Fe$_{5}$GeO$_{8}$ (F$\bar{4}$3m)
functional: hybrid DFT (HSE06)
calculated electronic band gap: 0.9 eV

Gd$_{16}$O$_{23}$ (P1)
functional: DFT (r2SCAN)
cell volume per atom: 16 Å³/atom